Relaxed structures from a DFT study of F on N's site at the threading edge (a-type) dislocation in GaN (P63mc)

They can include metastable forms and reference structures, such as a clean host or a free molecule. Learned potentials proposed many of the starting structures, and made any amorphous part.

The defect in the dipole's cell (FGa340N339), relaxed in r2SCAN:
680
Lattice="27.1075 0 -0.0001 1.6682 27.6389 -0.0003 0 0 10.3674" pbc="T T T"
Ga 12.726 0.488 -0.001
Ga 2.534 0.561 -0.001
Ga 5.941 0.706 0
Ga 9.319 0.678 0
Ga 3.025 14.493 0.003
Ga 12.196 14.49 0.004
Ga 6.059 14.597 0.008
Ga 9.168 14.596 0.009
Ga 1.451 17.22 0.004
Ga 13.764 17.229 0.005
Ga 4.5 17.362 0.023
Ga 10.723 17.366 0.024
Ga 26.861 19.942 0
Ga 15.452 19.966 0.002
Ga 2.833 20.091 0.007
Ga 12.383 20.109 0.008
Ga 21.125 22.319 0.038
Ga 24.715 22.529 -0.001
Ga 17.569 22.565 0.001
Ga 28.098 22.728 0
Ga 14.206 22.773 0.001
Ga 4.294 22.891 0.005
Ga 7.614 22.936 0.019
Ga 10.926 22.92 0.007
Ga 19.439 25.133 0.004
Ga 22.842 25.107 0.004
Ga 16.018 25.349 0.001
Ga 26.27 25.285 0.001
Ga 2.561 25.472 0.001
Ga 12.636 25.549 0.001
Ga 5.942 25.606 0.003
Ga 9.284 25.637 0.004
Ga 7.612 17.187 0.097
Ga 21.165 19.221 0.107
Ga 5.833 20.286 0.089
Ga 9.393 20.295 0.091
N 18.027 8.428 1.944
N 21.158 8.383 1.943
N 24.294 8.432 1.943
N 14.933 8.564 1.944
N 27.398 8.575 1.942
N 3.311 8.8 1.933
N 11.918 8.779 1.936
N 6.136 9.189 1.885
N 9.092 9.168 1.888
N 19.626 11.176 1.935
N 22.692 11.175 1.934
N 16.586 11.307 1.938
N 25.738 11.305 1.936
N 1.624 11.536 1.937
N 13.597 11.529 1.939
N 4.563 11.825 1.925
N 10.663 11.812 1.927
N 7.617 11.938 1.922
N 21.158 13.92 1.922
N 18.143 14.033 1.928
N 24.177 14.021 1.927
N 15.175 14.287 1.939
N 27.149 14.28 1.937
N 3.022 14.521 1.94
N 12.199 14.519 1.941
N 6.072 14.656 1.941
N 9.157 14.655 1.941
N 19.674 16.716 1.909
N 22.644 16.698 1.907
N 16.751 17.038 1.935
N 25.569 17.019 1.932
N 1.457 17.243 1.943
N 13.759 17.254 1.945
N 21.167 19.482 1.911
N 18.417 19.777 1.926
N 23.901 19.753 1.922
N 26.894 19.949 1.938
N 15.421 19.976 1.941
N 2.883 20.087 1.948
N 19.483 0.17 1.965
N 22.836 0.204 1.964
N 16.126 0.258 1.966
N 26.232 0.346 1.961
N 2.534 0.52 1.963
N 12.725 0.451 1.965
N 9.317 0.648 1.97
N 5.94 0.674 1.97
N 17.843 2.918 1.959
N 21.153 2.89 1.958
N 24.481 2.949 1.958
N 14.504 3.034 1.961
N 0.745 3.085 1.959
N 11.102 3.234 1.966
N 4.163 3.273 1.965
N 7.635 3.449 1.981
N 19.529 5.626 1.952
N 22.785 5.633 1.952
N 16.27 5.698 1.955
N 26.062 5.718 1.953
N 12.974 5.849 1.959
N 2.274 5.878 1.957
N 9.578 6.122 1.97
N 5.683 6.153 1.967
N 4.513 17.381 1.956
N 7.613 17.428 1.969
N 10.709 17.387 1.957
N 12.332 20.107 1.95
N 6.03 20.168 1.97
N 9.194 20.176 1.972
N 21.132 22.314 2.001
N 17.559 22.541 1.966
N 24.728 22.503 1.963
N 14.185 22.748 1.961
N 28.12 22.698 1.958
N 4.329 22.835 1.959
N 7.613 22.898 1.968
N 10.889 22.867 1.961
N 19.439 25.109 1.975
N 22.845 25.083 1.974
N 26.278 25.248 1.964
N 16.013 25.315 1.966
N 2.572 25.427 1.961
N 12.626 25.511 1.965
N 5.942 25.567 1.965
N 9.282 25.601 1.967
Ga 19.491 2.02 2.589
Ga 16.152 2.108 2.59
Ga 22.825 2.051 2.589
Ga 26.193 2.185 2.59
Ga 12.766 2.299 2.592
Ga 2.491 2.364 2.592
Ga 5.926 2.541 2.596
Ga 9.338 2.514 2.596
Ga 21.157 4.731 2.588
Ga 17.882 4.76 2.588
Ga 24.441 4.788 2.587
Ga 0.654 4.92 2.587
Ga 14.586 4.875 2.588
Ga 4.046 5.113 2.59
Ga 11.215 5.077 2.592
Ga 7.647 5.322 2.631
Ga 16.434 7.535 2.59
Ga 19.578 7.464 2.589
Ga 22.74 7.47 2.588
Ga 25.894 7.552 2.589
Ga 1.895 7.697 2.589
Ga 13.336 7.673 2.591
Ga 4.903 7.907 2.587
Ga 10.325 7.884 2.59
Ga 21.159 10.213 2.588
Ga 18.07 10.26 2.589
Ga 24.251 10.263 2.588
Ga 15.024 10.4 2.59
Ga 27.304 10.409 2.589
Ga 3.191 10.631 2.587
Ga 12.034 10.615 2.589
Ga 6.114 10.966 2.588
Ga 9.112 10.951 2.59
Ga 19.624 12.996 2.585
Ga 22.692 12.994 2.584
Ga 16.594 13.137 2.588
Ga 25.73 13.133 2.587
Ga 1.599 13.372 2.589
Ga 13.621 13.368 2.59
Ga 4.572 13.625 2.598
Ga 10.652 13.615 2.598
Ga 7.614 13.724 2.6
Ga 21.155 15.724 2.577
Ga 24.187 15.837 2.58
Ga 18.132 15.852 2.581
Ga 15.195 16.129 2.589
Ga 27.128 16.12 2.587
Ga 3.007 16.34 2.6
Ga 12.213 16.34 2.601
Ga 6.05 16.457 2.62
Ga 9.176 16.456 2.62
Ga 19.714 18.526 2.562
Ga 22.606 18.503 2.559
Ga 16.858 18.885 2.587
Ga 25.458 18.861 2.584
Ga 1.361 19.076 2.594
Ga 13.851 19.09 2.596
Ga 4.45 19.201 2.614
Ga 10.773 19.207 2.616
Ga 7.614 19.264 2.603
Ga 19.215 21.496 2.576
Ga 23.066 21.46 2.574
Ga 15.809 21.786 2.582
Ga 26.486 21.752 2.58
Ga 2.698 21.918 2.592
Ga 12.512 21.942 2.594
Ga 5.982 22.033 2.611
Ga 9.246 22.043 2.612
Ga 21.138 24.181 2.591
Ga 24.601 24.333 2.588
Ga 17.679 24.376 2.589
Ga 28.016 24.53 2.589
Ga 14.28 24.588 2.59
Ga 4.281 24.684 2.593
Ga 10.938 24.72 2.595
Ga 7.617 24.755 2.597
Ga 22.829 26.944 2.59
Ga 19.459 26.972 2.59
Ga 26.23 27.089 2.59
Ga 16.057 27.162 2.591
Ga 2.53 27.268 2.591
Ga 5.93 27.422 2.592
Ga 12.656 27.365 2.592
Ga 9.292 27.461 2.593
Ga 7.607 8.409 2.7
N 21.158 4.747 4.545
N 17.885 4.775 4.546
N 24.44 4.807 4.544
N 0.648 4.942 4.545
N 14.59 4.893 4.548
N 16.441 7.532 4.535
N 19.58 7.466 4.535
N 22.739 7.474 4.535
N 25.887 7.552 4.533
N 1.876 7.69 4.528
N 13.354 7.663 4.531
N 4.869 7.886 4.516
N 10.357 7.862 4.52
N 7.605 8.16 4.504
N 18.064 10.249 4.53
N 21.159 10.206 4.529
N 24.256 10.255 4.529
N 15.015 10.384 4.531
N 27.313 10.395 4.529
N 3.201 10.618 4.527
N 12.024 10.599 4.529
N 6.126 10.941 4.505
N 9.099 10.923 4.508
N 19.615 12.98 4.521
N 22.7 12.979 4.521
N 16.574 13.116 4.526
N 25.749 13.114 4.524
N 1.621 13.356 4.531
N 13.599 13.35 4.533
N 4.592 13.614 4.529
N 10.632 13.603 4.53
N 7.614 13.717 4.528
N 21.155 15.698 4.505
N 18.108 15.823 4.513
N 24.21 15.809 4.511
N 15.176 16.107 4.531
N 27.147 16.099 4.529
N 3.032 16.331 4.539
N 12.188 16.329 4.54
N 6.072 16.457 4.548
N 9.153 16.456 4.549
N 22.637 18.447 4.473
N 19.679 18.468 4.477
N 25.46 18.835 4.523
N 16.855 18.857 4.527
N 1.372 19.062 4.54
N 13.84 19.074 4.542
N 19.492 2.042 4.553
N 16.15 2.132 4.554
N 22.828 2.076 4.551
N 26.195 2.216 4.55
N 12.763 2.328 4.557
N 2.491 2.394 4.555
N 9.335 2.534 4.567
N 5.926 2.56 4.566
N 4.041 5.137 4.554
N 11.216 5.1 4.557
N 7.64 5.327 4.592
N 4.47 19.203 4.553
N 10.753 19.207 4.554
N 7.614 19.257 4.559
N 19.195 21.517 4.561
N 23.089 21.486 4.558
N 15.801 21.79 4.553
N 26.495 21.761 4.551
N 2.708 21.922 4.553
N 12.504 21.942 4.555
N 5.984 22.016 4.56
N 9.245 22.023 4.561
N 21.137 24.192 4.573
N 17.673 24.407 4.559
N 24.606 24.368 4.557
N 14.272 24.608 4.556
N 28.023 24.556 4.553
N 4.287 24.695 4.555
N 10.932 24.727 4.557
N 7.618 24.755 4.558
N 19.457 26.995 4.56
N 22.831 26.968 4.56
N 26.235 27.122 4.554
N 16.051 27.192 4.557
N 2.535 27.298 4.554
N 5.934 27.44 4.558
N 12.65 27.387 4.558
N 9.29 27.475 4.559
Ga 19.482 0.193 5.182
Ga 22.835 0.233 5.181
Ga 16.124 0.286 5.182
Ga 26.23 0.384 5.182
Ga 12.725 0.486 5.183
Ga 2.534 0.56 5.183
Ga 5.941 0.704 5.184
Ga 9.319 0.677 5.183
Ga 17.842 2.937 5.179
Ga 21.154 2.91 5.179
Ga 24.481 2.974 5.178
Ga 0.744 3.117 5.178
Ga 14.503 3.059 5.179
Ga 4.165 3.31 5.179
Ga 11.1 3.268 5.179
Ga 7.635 3.463 5.182
Ga 19.531 5.633 5.177
Ga 22.784 5.643 5.176
Ga 16.274 5.704 5.175
Ga 26.059 5.728 5.174
Ga 2.273 5.888 5.169
Ga 12.976 5.855 5.171
Ga 9.564 6.14 5.168
Ga 5.698 6.176 5.167
Ga 18.028 8.418 5.179
Ga 21.158 8.377 5.178
Ga 24.293 8.424 5.178
Ga 14.937 8.544 5.18
Ga 27.395 8.558 5.179
Ga 11.923 8.748 5.179
Ga 3.305 8.771 5.177
Ga 6.164 9.13 5.155
Ga 9.061 9.107 5.157
Ga 19.622 11.161 5.179
Ga 22.696 11.16 5.179
Ga 16.578 11.285 5.18
Ga 25.745 11.285 5.179
Ga 1.631 11.509 5.179
Ga 13.59 11.5 5.18
Ga 4.577 11.789 5.178
Ga 10.649 11.774 5.179
Ga 7.617 11.902 5.178
Ga 21.158 13.9 5.177
Ga 18.132 14.009 5.179
Ga 24.188 13.999 5.178
Ga 15.165 14.26 5.18
Ga 27.159 14.255 5.178
Ga 3.029 14.494 5.186
Ga 12.191 14.49 5.187
Ga 6.074 14.623 5.192
Ga 9.154 14.621 5.192
Ga 19.663 16.678 5.174
Ga 22.655 16.663 5.173
Ga 16.748 17.016 5.178
Ga 25.571 16.999 5.176
Ga 1.453 17.223 5.186
Ga 13.762 17.232 5.187
Ga 4.505 17.366 5.197
Ga 7.613 17.399 5.166
Ga 10.718 17.37 5.198
Ga 23.864 19.729 5.176
Ga 18.452 19.753 5.179
Ga 26.865 19.942 5.183
Ga 15.448 19.966 5.185
Ga 2.857 20.092 5.192
Ga 12.358 20.11 5.193
Ga 6.005 20.185 5.162
Ga 9.219 20.192 5.163
Ga 21.125 22.32 5.222
Ga 24.716 22.529 5.183
Ga 17.568 22.565 5.185
Ga 28.102 22.726 5.183
Ga 14.201 22.771 5.184
Ga 4.311 22.867 5.189
Ga 7.614 22.928 5.192
Ga 10.908 22.895 5.19
Ga 19.439 25.133 5.188
Ga 22.843 25.107 5.188
Ga 16.017 25.348 5.185
Ga 26.271 25.285 5.185
Ga 2.565 25.467 5.184
Ga 12.632 25.543 5.184
Ga 5.94 25.602 5.185
Ga 9.285 25.633 5.186
Ga 21.165 19.219 5.291
N 19.483 0.17 7.149
N 22.836 0.204 7.147
N 16.126 0.258 7.149
N 26.232 0.346 7.145
N 2.534 0.52 7.147
N 12.725 0.451 7.149
N 17.843 2.918 7.143
N 21.153 2.89 7.141
N 24.481 2.949 7.141
N 14.504 3.034 7.145
N 0.745 3.085 7.142
N 11.102 3.234 7.15
N 4.163 3.272 7.148
N 19.529 5.627 7.136
N 22.785 5.633 7.136
N 16.27 5.698 7.138
N 26.062 5.718 7.137
N 12.974 5.849 7.143
N 2.275 5.878 7.14
N 18.027 8.428 7.127
N 21.158 8.383 7.127
N 24.294 8.432 7.126
N 14.933 8.564 7.127
N 27.398 8.575 7.125
N 3.311 8.8 7.116
N 11.918 8.778 7.12
N 6.136 9.188 7.068
N 9.092 9.167 7.072
N 19.626 11.176 7.118
N 22.692 11.175 7.118
N 16.587 11.307 7.122
N 25.737 11.305 7.12
N 1.624 11.536 7.121
N 13.598 11.529 7.123
N 4.562 11.824 7.108
N 10.664 11.811 7.11
N 7.617 11.937 7.106
N 21.158 13.92 7.106
N 18.144 14.033 7.112
N 24.177 14.021 7.11
N 15.175 14.287 7.123
N 27.148 14.28 7.121
N 3.021 14.522 7.124
N 12.2 14.52 7.125
N 6.072 14.654 7.129
N 9.157 14.653 7.129
N 19.674 16.716 7.093
N 22.644 16.698 7.09
N 16.751 17.038 7.119
N 25.569 17.019 7.116
N 1.457 17.242 7.126
N 13.758 17.253 7.128
N 4.514 17.383 7.139
N 7.613 17.417 7.137
N 10.709 17.389 7.14
N 21.167 19.482 7.094
N 18.417 19.777 7.11
N 23.901 19.753 7.106
N 26.893 19.95 7.121
N 15.422 19.976 7.125
N 2.881 20.088 7.137
N 12.334 20.109 7.139
N 6.018 20.174 7.14
N 9.206 20.182 7.141
N 17.559 22.541 7.149
N 24.728 22.503 7.147
N 14.186 22.749 7.144
N 28.119 22.699 7.142
N 4.328 22.836 7.147
N 10.891 22.868 7.149
N 26.277 25.249 7.148
N 16.013 25.315 7.15
N 2.572 25.428 7.144
N 12.626 25.511 7.148
N 5.942 25.567 7.148
N 9.317 0.647 7.154
N 5.94 0.674 7.153
N 7.635 3.449 7.164
N 9.578 6.122 7.153
N 5.683 6.153 7.151
N 21.132 22.314 7.184
N 7.613 22.896 7.151
N 19.439 25.109 7.158
N 22.845 25.083 7.158
N 9.281 25.6 7.15
Ga 7.614 19.262 7.517
Ga 19.714 18.526 7.746
Ga 22.606 18.503 7.743
Ga 19.491 2.02 7.773
Ga 16.152 2.108 7.773
Ga 22.825 2.051 7.772
Ga 26.193 2.185 7.773
Ga 12.766 2.299 7.776
Ga 2.491 2.364 7.775
Ga 5.926 2.541 7.78
Ga 9.337 2.514 7.78
Ga 21.157 4.731 7.771
Ga 17.882 4.76 7.772
Ga 24.441 4.788 7.771
Ga 0.654 4.92 7.771
Ga 14.586 4.875 7.771
Ga 4.046 5.113 7.774
Ga 11.215 5.076 7.776
Ga 7.647 5.321 7.814
Ga 16.434 7.535 7.774
Ga 19.578 7.464 7.772
Ga 22.74 7.47 7.772
Ga 25.894 7.552 7.772
Ga 1.895 7.697 7.773
Ga 13.337 7.673 7.774
Ga 4.903 7.906 7.77
Ga 10.325 7.884 7.773
Ga 21.159 10.213 7.771
Ga 18.07 10.26 7.773
Ga 24.251 10.263 7.772
Ga 15.025 10.4 7.774
Ga 27.304 10.409 7.773
Ga 3.191 10.631 7.77
Ga 12.034 10.614 7.771
Ga 6.114 10.965 7.771
Ga 9.112 10.95 7.772
Ga 19.624 12.996 7.768
Ga 22.692 12.994 7.768
Ga 16.594 13.137 7.771
Ga 25.729 13.133 7.77
Ga 1.599 13.373 7.772
Ga 13.621 13.369 7.773
Ga 4.571 13.624 7.775
Ga 10.652 13.615 7.776
Ga 7.614 13.723 7.78
Ga 21.155 15.724 7.761
Ga 24.187 15.837 7.763
Ga 18.132 15.852 7.765
Ga 15.195 16.129 7.771
Ga 27.128 16.12 7.77
Ga 3.009 16.342 7.78
Ga 12.211 16.342 7.781
Ga 6.059 16.46 7.775
Ga 9.167 16.46 7.775
Ga 16.858 18.885 7.77
Ga 25.458 18.861 7.767
Ga 1.361 19.076 7.772
Ga 13.851 19.089 7.774
Ga 4.457 19.208 7.773
Ga 10.765 19.214 7.774
Ga 19.215 21.496 7.76
Ga 23.066 21.46 7.758
Ga 15.809 21.786 7.764
Ga 26.486 21.752 7.762
Ga 2.698 21.919 7.771
Ga 12.513 21.943 7.773
Ga 5.981 22.023 7.767
Ga 9.247 22.033 7.768
Ga 21.138 24.181 7.775
Ga 24.601 24.333 7.771
Ga 17.679 24.376 7.772
Ga 28.016 24.53 7.772
Ga 14.28 24.588 7.773
Ga 4.281 24.684 7.771
Ga 10.938 24.72 7.772
Ga 7.617 24.751 7.777
Ga 22.829 26.944 7.774
Ga 19.459 26.972 7.774
Ga 26.229 27.089 7.773
Ga 16.057 27.162 7.774
Ga 2.53 27.268 7.773
Ga 5.931 27.421 7.775
Ga 12.656 27.365 7.774
Ga 9.292 27.46 7.775
Ga 7.607 8.409 7.884
N 19.492 2.042 9.737
N 16.151 2.132 9.737
N 22.828 2.076 9.735
N 26.195 2.217 9.734
N 12.764 2.329 9.74
N 2.491 2.395 9.739
N 5.925 2.561 9.75
N 21.158 4.747 9.728
N 17.885 4.775 9.73
N 24.44 4.808 9.728
N 0.648 4.942 9.729
N 14.591 4.893 9.732
N 4.041 5.138 9.738
N 11.216 5.1 9.74
N 16.441 7.532 9.718
N 19.58 7.466 9.719
N 22.739 7.474 9.718
N 25.887 7.552 9.716
N 1.875 7.689 9.711
N 13.355 7.663 9.714
N 4.869 7.886 9.7
N 10.357 7.861 9.704
N 7.606 8.161 9.688
N 18.065 10.249 9.714
N 21.159 10.206 9.713
N 24.256 10.254 9.713
N 15.016 10.384 9.715
N 27.312 10.394 9.713
N 3.199 10.616 9.71
N 12.026 10.597 9.712
N 6.125 10.941 9.689
N 9.1 10.923 9.691
N 19.615 12.98 9.705
N 22.699 12.979 9.704
N 16.575 13.116 9.709
N 25.748 13.114 9.708
N 13.601 13.35 9.716
N 1.619 13.356 9.714
N 4.582 13.608 9.708
N 10.641 13.597 9.71
N 7.614 13.718 9.712
N 21.154 15.697 9.689
N 18.108 15.822 9.696
N 24.209 15.809 9.694
N 15.176 16.105 9.715
N 27.147 16.098 9.713
N 3.034 16.332 9.722
N 12.186 16.331 9.723
N 6.064 16.456 9.72
N 9.161 16.455 9.72
N 22.637 18.447 9.657
N 19.679 18.468 9.661
N 25.46 18.834 9.706
N 16.856 18.856 9.71
N 1.368 19.057 9.72
N 13.845 19.068 9.722
N 4.48 19.199 9.728
F 7.613 19.233 9.727
N 10.742 19.204 9.73
N 19.195 21.517 9.745
N 23.089 21.486 9.741
N 15.801 21.79 9.737
N 26.495 21.76 9.734
N 2.708 21.922 9.737
N 12.504 21.942 9.738
N 5.99 22.019 9.733
N 9.24 22.028 9.734
N 17.673 24.407 9.742
N 24.606 24.368 9.741
N 14.272 24.609 9.739
N 28.023 24.557 9.736
N 4.287 24.705 9.735
N 10.933 24.736 9.737
N 7.618 24.754 9.74
N 19.457 26.995 9.744
N 22.831 26.968 9.743
N 26.234 27.122 9.737
N 16.051 27.192 9.741
N 2.534 27.301 9.737
N 5.934 27.442 9.741
N 12.65 27.389 9.741
N 9.289 27.476 9.742
N 9.335 2.534 9.75
N 7.641 5.327 9.776
N 21.137 24.192 9.756
Ga 6.163 9.129 10.339
Ga 9.061 9.106 10.341
Ga 19.482 0.194 10.366
Ga 22.835 0.233 10.365
Ga 16.124 0.286 10.366
Ga 26.229 0.385 10.366
Ga 17.843 2.937 10.363
Ga 21.154 2.91 10.363
Ga 24.48 2.975 10.362
Ga 0.744 3.117 10.362
Ga 14.504 3.059 10.362
Ga 4.165 3.311 10.363
Ga 11.101 3.268 10.363
Ga 7.635 3.463 10.366
Ga 19.531 5.633 10.36
Ga 22.784 5.643 10.36
Ga 16.274 5.704 10.359
Ga 26.059 5.728 10.357
Ga 2.272 5.887 10.353
Ga 12.976 5.854 10.355
Ga 9.565 6.139 10.352
Ga 5.698 6.175 10.351
Ga 18.028 8.418 10.363
Ga 21.158 8.377 10.362
Ga 24.293 8.424 10.362
Ga 14.937 8.544 10.364
Ga 27.395 8.557 10.362
Ga 11.924 8.746 10.363
Ga 3.305 8.77 10.361
Ga 19.622 11.161 10.363
Ga 22.695 11.16 10.362
Ga 16.579 11.285 10.364
Ga 25.745 11.285 10.363
Ga 1.63 11.508 10.363
Ga 13.591 11.499 10.364
Ga 4.573 11.784 10.363
Ga 10.652 11.769 10.364
Ga 7.617 11.898 10.363
Ga 21.158 13.9 10.36
Ga 18.132 14.009 10.362
Ga 24.188 13.999 10.361
Ga 15.167 14.259 10.364
Ga 27.157 14.254 10.362
Ga 19.663 16.678 10.358
Ga 22.654 16.663 10.356
Ga 16.749 17.015 10.361
Ga 25.57 16.998 10.36
Ga 23.863 19.729 10.36
Ga 18.453 19.752 10.363
